Computed values

low-density amorphous InGaZnO4 (5.24 g/cm³), O atom (bonded to 1 In, 1 Ga and 1 Zn; 3.00 Å from the defect) at an O vacancy (charge +2; the missing O was bonded to 2 Ga and 2 Zn; nearest metals Zn at 1.8 Å, Zn at 2.5 Å, Ga at 2.5 Å, Ga at 2.6 Å and Zn at 3.5 Å) / HSE06 on r²SCAN geometries (remark: such values missed their lab check; a learned potential made the glass; includes a lasting rearrangement of the glass) / ¹⁷O quadrupole coupling constant (C_Q) 3.33 MHz